Stillinger-Weber (force field) gives Cd2SSe (P3m1) (uniaxially strained by +0.75% along [0001]) an energy relative to the unstrained cell of 0.448 meV/atom and a uniaxial stress, positive in tension of 0.734 GPa.
GFN1-xTB (tight binding) gives SnGe (F-43m) (+0.5% uniaxial strain along [111]) an energy relative to the unstrained cell of 0.151 meV/atom and a uniaxial stress, positive in tension of 0.341 GPa.
revPBE+D3(BJ) gives Sr2BN2Br (R-3m) ((0001) in-plane biaxial strain of -1%) an energy relative to the unstrained cell of 1.228 meV/atom and a mean in-plane stress, positive in tension of -0.946 GPa.
rigid-ion Morse (force field) gives Mg2ZnO3 (Immm) (+4.5% (001) biaxial strain, out-of-plane dimension fixed) an energy relative to the unstrained cell of 43.53 meV/atom and a mean in-plane stress, positive in tension of 14.81 GPa.
MACE-MPA-0 (machine-learned potential) predicts that Hf2Ti3N5 (R-3m) (uniaxially strained by -1% along [0001]) has an energy relative to the unstrained cell of 1.115 meV/atom and a uniaxial stress, positive in tension of -3.416 GPa.
PET-OMAD-S (machine-learned potential) gives InGaAlP3 (P3m1) (uniaxially strained by -1.5% along [1-100]) an energy relative to the unstrained cell of 1.541 meV/atom and a uniaxial stress, positive in tension of -1.480 GPa.
MACE-MPA-0 (machine-learned potential) predicts that Al2TaNbO8 (Cm) (+2% (010) biaxial strain, out-of-plane dimension fixed) has an energy relative to the unstrained cell of 11.21 meV/atom and a mean in-plane stress, positive in tension of 6.960 GPa.
revTPSS gives Ru4Ge3C (R3) (uniaxially strained by +1.5% along [0001]) an energy relative to the unstrained cell of 2.589 meV/atom and a uniaxial stress, positive in tension of 4.129 GPa.
GFN1-xTB (tight binding) gives SiGeC14 (Imm2) (-0.75% biaxial strain in the (100) plane) an energy relative to the unstrained cell of 2.228 meV/atom and a mean in-plane stress, positive in tension of -6.796 GPa.
GFN1-xTB (tight binding) predicts that AlGa3O6 (R3) ((0001) in-plane biaxial strain of -1.5%) has an energy relative to the unstrained cell of 4.496 meV/atom and a mean in-plane stress, positive in tension of -4.763 GPa.
PBE+D4 predicts that Al2PAs (R3m) (-1.5% uniaxial strain along [11-20]) has an energy relative to the unstrained cell of 1.840 meV/atom and a uniaxial stress, positive in tension of -1.846 GPa.
LDA gives tetradymite-type Sb2SeTe2 (R-3m) (+1.2% uniaxial strain along [0001]) an energy relative to the unstrained cell of 0.485 meV/atom and a uniaxial stress, positive in tension of 0.451 GPa.
PET-OMat-S (machine-learned potential) gives SnGe2SeTe2 (P3m1) (+1.8% shear deformation between [0001] and [1-100]) an energy relative to the unstrained cell of 0.629 meV/atom and a shear stress of 0.379 GPa.
PBEsol predicts that Ga2AlInAs3Sb (Pmm2) ((010) in-plane biaxial strain of -3%) (remark: doubtful) has an energy relative to the unstrained cell of 18.42 meV/atom.
optB88-vdW gives zinc-blende SiGe (F-43m) (-1.6% biaxial strain in the (001) plane) an energy relative to the unstrained cell of 5.230 meV/atom and a mean in-plane stress, positive in tension of -2.421 GPa.
PET-OMAD-S (machine-learned potential) gives fluorite-type LuH2 ((110) in-plane biaxial strain of -0.75%) an energy relative to the unstrained cell of 0.599 meV/atom and a mean in-plane stress, positive in tension of -0.469 GPa.
LDA predicts that NiPt (P-6m2) (uniaxially strained by +1.2% along [0001]) (remark: doubtful) has an energy relative to the unstrained cell of 1.692 meV/atom.
PBEsol predicts that LiInHf2O6 (R3) (+2% uniaxial deformation along [0001], cell otherwise fixed) has an energy relative to the unstrained cell of 2.180 meV/atom and a uniaxial stress, positive in tension of 3.263 GPa.
Vashishta (force field) predicts that beta-SiC ((110) in-plane biaxial strain of +1.5%) has an energy relative to the unstrained cell of 6.338 meV/atom and a mean in-plane stress, positive in tension of 6.412 GPa.
GFN1-xTB (tight binding) predicts that zincblende InP (F-43m) (uniaxially strained by -1.5% along [110]) has an energy relative to the unstrained cell of 1.354 meV/atom and a uniaxial stress, positive in tension of -1.096 GPa.
MACE-MPA-0 (machine-learned potential) predicts that RuCo2NiSi8 (R3m) (-3% uniaxial strain along [0001], other dimensions held) has an energy relative to the unstrained cell of 10.73 meV/atom and a uniaxial stress, positive in tension of -8.713 GPa.
MS2 predicts that cubic LaAlO3 (Pm-3m) (-3% uniaxial strain along [001]) has an energy relative to the unstrained cell of 9.851 meV/atom and a uniaxial stress, positive in tension of -9.804 GPa.
PBE predicts that Sr2HfSnO6 (C2/m) ((001) in-plane biaxial strain of +1%) has an energy relative to the unstrained cell of 2.296 meV/atom and a mean in-plane stress, positive in tension of 2.646 GPa.
non-SCC DFTB (tight binding) predicts that α-quartz SiO2 (P3221) (-1% biaxial strain in the (0001) plane) has an energy relative to the unstrained cell of 0.597 meV/atom and a mean in-plane stress, positive in tension of -0.795 GPa.